Computed values

When the intermediate in the aqueous cleavage of the Ge-Si bond of Ge(SiH3)(OH)2-SiH3 (a cluster model of SiGe) by HF with acetic acid (3 further explicit waters, etchant at 1 mol/L, its parts already together, associative path; at this point: adduct) is calculated with B3LYP-D4/C-PCM, the length of the Ge–Si bond to the leaving group is 2.396 Å, the new Ge–F bond length is 1.985 Å and the angle of the new bond relative to the bond to the leaving group is 89 °.

When the second intermediate in the aqueous oxidation of the Ge-Si bond of Ge(GeH3)(SiH3)(OH)-SiH3 (a cluster model of SiGe) by H2O2 (3 further explicit waters, etchant at 1 mol/L, multistep oxidation; at this point: with the bond broken and nothing in its place) is calculated with B3LYP-D4/C-PCM, the length of the Ge–Si bond to the leaving group is 4.472 Å.

We ran B3LYP-D4/C-PCM on the second transition state in the aqueous oxidation of the Ge-Si bond of GeF3-SiH3 (a cluster model of SiGe) by peracetic acid (3 further explicit waters, etchant at 1 mol/L, multistep oxidation; at this point: 2 Ge-O bonds form, O-O breaks and 2 H transfers) and found that its length of the Ge–Si bond to the leaving group is 4.389 Å, its imag. freq. (abs. value) is 424 cm⁻¹, its forming Ge–O bond distance is 2.480 Å and its ∠(forming bond, bond to LG) is 77 °.

When the second transition state in the aqueous oxidation of the Ge-Si bond of Ge(OSiH3)2(SiH3)-SiH3 (a cluster model of SiGe under its native oxide) by H2O2 (3 further explicit waters, etchant at 1 mol/L, multistep oxidation; at this point: Ge-O forms, O-O breaks and 2 H transfers) is calculated with B3LYP-D4/C-PCM, the length of the Ge–Si bond to the leaving group is 3.141 Å, the imag. freq. (abs. value) is 34 cm⁻¹, the forming Ge–O bond distance is 2.920 Å and the ∠(forming bond, bond to LG) is 33 °.